Simulation summary

NbMo2Al (Cmmm) by DFT (r2SCAN) → mean interband contribution to Im ε between 800 and 2500 nm 66.8, ⟨σ<sub>abs</sub>⟩/V over the 700–1350 nm band for a small sphere in H₂O 3.0 μm² per μm³, ⟨σ<sub>abs</sub>⟩/V over the 400–700 nm band for a small sphere in H₂O 10.0 μm² per μm³
Zr-Ru compound Zr<sub>9</sub>Ru (P4/m) by DFT (r2SCAN) → mean interband contribution to Im ε between 800 and 2500 nm 47.9, ⟨σ<sub>abs</sub>⟩/V over the 700–1350 nm band for a small sphere in H₂O 5.0 μm² per μm³, ⟨σ<sub>abs</sub>⟩/V over the 400–700 nm band for a small sphere in H₂O 14.5 μm² per μm³
Ca-Sm-Rh compound Ca<sub>5</sub>Sm<sub>2</sub>Rh (C2/m) by DFT (r2SCAN) → mean interband contribution to Im ε between 800 and 2500 nm 26.8, ⟨σ<sub>abs</sub>⟩/V over the 700–1350 nm band for a small sphere in H₂O 7.6 μm² per μm³, ⟨σ<sub>abs</sub>⟩/V over the 400–700 nm band for a small sphere in H₂O 41.5 μm² per μm³
Ca-Sm-Rh compound Ca<sub>2</sub>SmRh (P3m1) by DFT (r2SCAN) → mean interband contribution to Im ε between 800 and 2500 nm 27.7, ⟨σ<sub>abs</sub>⟩/V over the 700–1350 nm band for a small sphere in H₂O 8.0 μm² per μm³, ⟨σ<sub>abs</sub>⟩/V over the 400–700 nm band for a small sphere in H₂O 27.2 μm² per μm³
Hf5Te4 (I4/m) by DFT (r2SCAN) → mean interband contribution to Im ε between 800 and 2500 nm 31.2, ⟨σ<sub>abs</sub>⟩/V over the 700–1350 nm band for a small sphere in H₂O 6.8 μm² per μm³, ⟨σ<sub>abs</sub>⟩/V over the 400–700 nm band for a small sphere in H₂O 19.0 μm² per μm³
Nb3Mo2TcAl2 (C2) by DFT (r2SCAN) → mean interband contribution to Im ε between 800 and 2500 nm 61.0, ⟨σ<sub>abs</sub>⟩/V over the 700–1350 nm band for a small sphere in H₂O 3.9 μm² per μm³, ⟨σ<sub>abs</sub>⟩/V over the 400–700 nm band for a small sphere in H₂O 9.7 μm² per μm³
Ti-W-Re compound TiW<sub>6</sub>Re<sub>3</sub> (R-3m) by DFT (r2SCAN) → mean interband contribution to Im ε between 800 and 2500 nm 76.2, ⟨σ<sub>abs</sub>⟩/V over the 700–1350 nm band for a small sphere in H₂O 4.6 μm² per μm³, ⟨σ<sub>abs</sub>⟩/V over the 400–700 nm band for a small sphere in H₂O 9.7 μm² per μm³
Mg-In compound Mg<sub>5</sub>In (Cmcm) by DFT (r2SCAN) → mean interband contribution to Im ε between 800 and 2500 nm 76.1, ⟨σ<sub>abs</sub>⟩/V over the 700–1350 nm band for a small sphere in H₂O 1.0 μm² per μm³, ⟨σ<sub>abs</sub>⟩/V over the 400–700 nm band for a small sphere in H₂O 5.0 μm² per μm³
Mg-In compound MgIn (I4<sub>1</sub>/a) by DFT (r2SCAN) → mean interband contribution to Im ε between 800 and 2500 nm 54.8, ⟨σ<sub>abs</sub>⟩/V over the 700–1350 nm band for a small sphere in H₂O 2.5 μm² per μm³, ⟨σ<sub>abs</sub>⟩/V over the 400–700 nm band for a small sphere in H₂O 6.7 μm² per μm³
Cu-Al-Sn compound Cu<sub>9</sub>Al<sub>3</sub>Sn (P-43m) by DFT (r2SCAN) → mean interband contribution to Im ε between 800 and 2500 nm 65.0, ⟨σ<sub>abs</sub>⟩/V over the 700–1350 nm band for a small sphere in H₂O 3.4 μm² per μm³, ⟨σ<sub>abs</sub>⟩/V over the 400–700 nm band for a small sphere in H₂O 13.8 μm² per μm³
rubidium potassium oxide (Rb<sub>2</sub>K<sub>4</sub>O) (P2<sub>1</sub>/m) by DFT (r2SCAN) → mean interband contribution to Im ε between 800 and 2500 nm 2.4, ⟨σ<sub>abs</sub>⟩/V over the 700–1350 nm band for a small sphere in H₂O 66.3 μm² per μm³, ⟨σ<sub>abs</sub>⟩/V over the 400–700 nm band for a small sphere in H₂O 19.5 μm² per μm³
tantalum zinc aluminum silicide (Ta<sub>2</sub>Zn<sub>3</sub>Al<sub>14</sub>Si) (R-3m) by DFT (r2SCAN) → mean interband contribution to Im ε between 800 and 2500 nm 105.3, ⟨σ<sub>abs</sub>⟩/V over the 700–1350 nm band for a small sphere in H₂O 1.7 μm² per μm³, ⟨σ<sub>abs</sub>⟩/V over the 400–700 nm band for a small sphere in H₂O 7.1 μm² per μm³
yttrium carbide (YC) (C2/m) by r2SCAN+rVV10 → mean interband contribution to Im ε between 800 and 2500 nm 23.7, ⟨σ<sub>abs</sub>⟩/V over the 700–1350 nm band for a small sphere in H₂O 9.6 μm² per μm³, ⟨σ<sub>abs</sub>⟩/V over the 400–700 nm band for a small sphere in H₂O 24.2 μm² per μm³
Mg-Pt-In compound MgPtIn (F-43m) by DFT (r2SCAN) → mean interband contribution to Im ε between 800 and 2500 nm 25.9, ⟨σ<sub>abs</sub>⟩/V over the 700–1350 nm band for a small sphere in H₂O 2.6 μm² per μm³, ⟨σ<sub>abs</sub>⟩/V over the 400–700 nm band for a small sphere in H₂O 31.2 μm² per μm³
bismuth gallium oxide (BiGaO<sub>2</sub>) (R-3m) by DFT (r2SCAN) → mean interband contribution to Im ε between 800 and 2500 nm 0.5, ⟨σ<sub>abs</sub>⟩/V over the 700–1350 nm band for a small sphere in H₂O 3.0 μm² per μm³, ⟨σ<sub>abs</sub>⟩/V over the 400–700 nm band for a small sphere in H₂O 19.2 μm² per μm³
Mg<sub>3</sub>NbN<sub>3</sub>F (R3m) by DFT (r2SCAN) → mean interband contribution to Im ε between 800 and 2500 nm 1.1, ⟨σ<sub>abs</sub>⟩/V over the 700–1350 nm band for a small sphere in H₂O 16.6 μm² per μm³, ⟨σ<sub>abs</sub>⟩/V over the 400–700 nm band for a small sphere in H₂O 10.5 μm² per μm³